Compound; Symmetry; System; Functional; Remark; Result
the gas-phase dissociative electron attachment e⁻ + CHFClI → CHClI⁻ + F; -; -; PBE0-D3(BJ)//ωB97X-D3(BJ); not checked against measurements; thermodynamic threshold (T = 0 K) 2.90 eV
gas-phase dissociation SnEt2Cl⁺ → SnEt2⁺ + Cl; -; -; ωB97M-V//ωB97X-D3(BJ); not checked against measurements; reaction energy for dissociation at 0 K 3.71 eV
amorphous InGaZnO4; -; "Ga atom (bonded to 5 O; 3.27 Å from the defect) at an O vacancy holding two H (charge 0; as two H on metals; the missing O was bonded to 3 In and 1 Zn; nearest metals In at 2.1 Å, In at 2.3 Å, Zn at 2.3 Å, In at 2.4 Å and Zn at 2.9 Å)"; DFT-r2SCAN; "not checked against measurements; a learned potential made the glass; includes a lasting rearrangement of the glass; with the core hole its sign may differ"; "Ga 1s binding energy shift without final-state effects, relative to the Ga average in the defect-free film 0.44 eV; initial-state gallium 1s core-electron binding energy minus that of the same atom without the defect 0.15 eV"
gas-phase ion-pair formation e⁻ + GaMe2F → GaMeF⁺ + CH3⁻ + e⁻; -; -; ωB97M-V//ωB97X-D3(BJ); not checked against measurements; thermodynamic threshold (T = 0 K) 10.42 eV
a-MoO₃ (4.1 OH/nm², model of Mo native oxide) vs. a-SiO₂ (4.1 OH/nm²); -; "initial uptake of HfCl4 after the inhibitor butylphosphonic acid (100 Pa; a layer with a one-molecule gap in each cell wherever it stays), P_prec = 10 Pa"; transition-state theory on r2SCAN+rVV10 (no better than guessing on published processes); "this method missed its lab check on sticking probabilities; first steps on ideal surfaces, not a film's selectivity; one patch of a glass that a learned potential made; the slab has a lower form; this approach missed its lab check on selectivity; uptake on SiO2 may be too high; uptake on oxidised Mo is rough"; "log₁₀ of the uptake-rate ratio of oxidized Mo to SiO₂ at 150 °C 0.0; log₁₀ of the uptake-rate ratio of oxidized Mo to SiO₂ at 250 °C 0.0; log₁₀ of the uptake-rate ratio of oxidized Mo to SiO₂ at 350 °C 0.0"
180° polarization domain wall on (314̄0) in wurtzite-structure CdSe; -; IDB* model, kink interval 3½ cells, step mechanism: kink motion; LDA on r2SCAN+rVV10 geometries; not checked against measurements; "σDW 123.3 mJ/m²; Peierls energy barrier for one-step translation of the whole domain wall 51.3 mJ/m²"
gaseous GeOF2; -; name: difluorooxogermanium; ωB97M-V//ωB97X-D3(BJ); not checked against measurements; "adiabatic ionisation energy 11.38 eV; VEA 1.09 eV; EA_ad 2.53 eV; vertical detachment energy of the anion 3.75 eV"
bare W(110); -; "Mo(CO)6 adsorbed on a full inhibitor layer of 2,2,6,6-tetramethyl-3,5-heptanedione (enol) (bound by Hthd → C11H19O2* + ½ H2; 1.3 per nm²), 1.48 nm² cell"; transition-state theory on optB88-vdW//r2SCAN+rVV10; "not checked against measurements; it binds more strongly between the inhibitors; its electronic state is in doubt; with estimated vibrations"; "Arrhenius activation energy Ea,des for desorption of the intact molecule, T = 250 °C 0.55 eV; log10(k_des/s⁻¹) for molecular desorption at 150 °C 9.8; log10(k_des/s⁻¹) for molecular desorption at 250 °C 11.1; log10(k_des/s⁻¹) for molecular desorption at 350 °C 11.9"
wurtzite GaN doped with 16.7% Y on the cation sites; -; Ga₄₀Y₈N₄₈ SQS (one configuration), (0001) film strained biaxially by -1%, homogeneous +P to -P or reverse switching through the layered hexagonal structure; DFT-PBEsol; "the same calculation in r2SCAN+rVV10 missed its lab check; real films switch at far lower fields"; "intrinsic Ec from the steepest slope of the path (forward) 37.7 MV/cm; ideal coercive field from the steepest point of the switching energy profile, backward 37.7 MV/cm"
diamond cubic Si; -; defect pair of the chromium interstitial and a boron substitutional (Crᵢ–B_Si), charge 0, spin 5/2, about C3v symmetry, nucleus: Si with 4 Si at 2.34 to 2.36 Å, 4.81 Å from the atom with the most spin, mean of 3 alike; r2SCAN on HSE06 geometries; -; net spin within the atom's Voronoi cell 0.017 electrons
MoOI4 adsorbed on Si-terminated hexagonal MoSi2(10-11); -; -; rev-vdW-DF2; -; "adsorption-induced change in zero-point energy 0.02 eV; q_ads (Bader) -1.85 e; Δφ on adsorption at 1.07 nm² per adsorbate 0.23 eV; ω_max of the adsorbate (harmonic) 534 1/cm"
step in which adsorbed Al(CH₃)₃Cl and adsorbed Rh(CO)₂ react to give adsorbed Al(CH₃)₂Cl and adsorbed Rh(CH₃)(CO)₂ on Al/Rh-terminated RhAl(110); -; -; harmonic transition-state theory on rev-vdW-DF2; "this method missed its lab check on barriers; a pose with a barely broken bond is lower"; "log10(kf/s⁻¹) at 200 °C, per site at unit coverages 6.1; log10(kf/s⁻¹) at 300 °C, per site at unit coverages 7.5; log10(kf/s⁻¹) at 400 °C, per site at unit coverages 8.4"
IrAl; Pm-3m; free-standing 0.83 nm diameter [100] nanowire, 12 atoms per repeat, as Al6Ir6, 300 K, current along the wire; PBEsol + non-self-consistent spin-orbit coupling on rescaled r2SCAN geometries; not checked against measurements; "ballistic electrical conductance for a chemical potential shift of -0.2 eV 6.43 G₀; ballistic electrical conductance for a chemical potential shift of -0.1 eV 6.11 G₀; ballistic electrical conductance for a chemical potential shift of +0.1 eV 5.22 G₀; ballistic electrical conductance for a chemical potential shift of +0.2 eV 5.04 G₀"
zinc-blende SiGe; -; boron interstitial (Bᵢ), ordered alloy, total magnetic moment 0 μB for q = +1 and 1 μB for q = 0, metastable configuration for q = 0; DFT-HSE06; "one charge is never the lowest (negative U); from an extrapolated curve; such values missed their lab check"; "lattice relaxation energy in charge state 0, starting from the relaxed structure of charge state +1 0.13 eV; Huang–Rhys factor on the q = 0 potential energy surface, starting from the q = +1 structure 7.4"
otherwise bare GaN(101̄0); -; "reaction NH3(g) + H* → NH2* + H2(g) (exchange with a surface group; the molecule's H atom bonds to the surface group's H atom, and the rest of the molecule stays on the surface) at a surface Ga atom, 1.32 nm² surface cell"; RPBE//r2SCAN+rVV10; not checked against measurements; "activation energy from the adsorbed state 1.67 eV; ETS relative to separated reactants 0.59 eV; backward barrier from the adsorbed products 0.54 eV"
monoclinic HfO2; P21/c; F on O's site next to a vacancy of O, charge 0, spin 1/2, on the O site with 4 Hf at a mean 2.20 Å and the O site with 3 Hf at a mean 2.08 Å, about C1 symmetry, nucleus: Hf with 6 O at 2.04 to 2.25 Å, 3.29 Å from the atom with the most spin; DFT-HSE06; -; "net spin within the atom's Voronoi cell 0.084 electrons; net s-electron spin within the atom's projector augmented-wave sphere 0.001 electrons; spin-up minus spin-down p occupation in the atom's PAW sphere 0.003 electrons; d-orbital spin population in the atom's PAW sphere 0.050 electrons"
orthorhombic Pbca (antipolar) HfO₂ doped with Ca at a 3.12% cation-site fraction and O-deficient through 1.56% compensating and 1.56% uncompensated O-site vacancies; -; fully relaxed, single Hf₃₁CaO₆₂ SQS; r2SCAN+rVV10; not checked against measurements; relative energy with respect to the ferroelectric Pca2_1 phase -15.9 meV per formula unit
interstitial La in amorphous Ga₂O₃; -; charge state +3, EF at midgap, averaged over the lowest-energy site of each cell; DFT-r2SCAN; "not checked against measurements; a learned potential made the glass"; "E_sol (ref. bulk La) -7.41 eV; solution energy relative to a free La atom -11.34 eV"
monoclinic (P21/c) ZrO₂ with Gd on 3.12% and Sc on 3.12% of cation sites and compensating vacancies on 1.56% of O sites; -; fully relaxed, single Zr₃₀GdScO₆₃ SQS; DFT-PBEsol; not checked against measurements; "shortest edge length of the pseudo-cubic unit cell 5.144 angstrom; pseudocubic lattice parameter bpc, with apc ≤ bpc ≤ cpc 5.218 angstrom; maximum pseudocubic lattice parameter 5.297 angstrom"
decomposition of surface-bound CH₂CH to surface-bound CH₂C and hydrogen adatom on Ni(111); -; -; RPBE//rev-vdW-DF2; not checked against measurements; ΔEr (each adsorbed species calculated separately) -0.30 eV
Hf₂Ni; I4/mcm, tetragonal; relaxed using the r2SCAN functional; HSE06 + Boltzmann transport with a constant mean free path; "the same calculation in r2SCAN missed its lab check; a component's sign depends on the scattering that is assumed"; "ordinary low-field Hall coefficient RH for B ∥ a at 295 K (negative for electrons) 6.51 ×10⁻¹⁰ m³/C; normal Hall coefficient at 295 K in a weak magnetic field parallel to c (negative for n-type conduction) 5.32 ×10⁻¹⁰ m³/C; ordinary RH at 295 K (low-field limit, directional average, negative if electron-like) 6.11 ×10⁻¹⁰ m³/C"
amorphous SiO2 on amorphous InGaZnO4; -; "Zn atom (bonded to 4 O at 1.92 to 2.00 Å; 2.4 Å from the defect's centre; 0.4 Å into the amorphous InGaZnO4 from the interface) at an O vacancy with added 2 H (charge +2; 1.0 Å into the amorphous SiO2 from the interface) in a stack"; r2SCAN ΔSCF on HSE06 geometries; "atoms' shifts narrowly missed their lab check; one small model of the interface; includes a wider rearrangement of the stack"; EB(Zn 2p, with defect) − EB(Zn 2p, same atom without defect) 0.60 eV
LaCu₂; P6/mmm, hexagonal; (112̄0)-oriented single crystal, current in the (112̄0) plane at 90° to [0001], completely diffuse boundary scattering at the surfaces; r2SCAN + a Boltzmann size-effect model; "not checked against measurements; its bulk resistivity comes from a calculation that missed its lab check"; "295 K resistivity of a square nanowire, 5 nm × 5 nm cross-section 34.0 μΩ-cm; 295 K resistivity of a square nanowire, 10 nm × 10 nm cross-section 24.9 μΩ-cm; 295 K resistivity of a square nanowire, 20 nm × 20 nm cross-section 20.4 μΩ-cm"
[La(HO₂)(H₂O)₇]2+ (solvent: water); -; "distorted capped square antiprismatic, singlet, ligand bound by 1 O and 1 OH, protonated at coordinated O; ligand, in any protonation state: peroxide"; ωB97M-V/SMD//B3LYP-D4 with no outer waters; -; "HOMO level -9.506 eV; LUMO level (possibly a diffuse orbital) 0.287 eV; implicit-solvent free energy of solvation -959.5 kJ mol⁻¹; electric dipole moment μ (centre-of-mass origin) 10.71 D"